MnVSb<sub>2</sub>O<sub>8</sub> (space group Cmmm, #65) by r²SCAN => enthalpy of formation -1.9 eV/atom